Calculations on the complex formed by an O interstitial and an O interstitial (O_i–O_i) in beta-Si3N4 (defect charge -2, C1 point symmetry) with PBEsol at r2SCAN's lattice (remark: the defect has a further local mode, which wasn't calculated) yield a mean distance from O to 2 Si neighbours (for the defect's O with the longer distance to its nearest Si) of 1.678 Å, a bond length O-Si (the shortest at the defect) of 1.617 Å and a bond length N-N (at the defect) of 1.431 Å.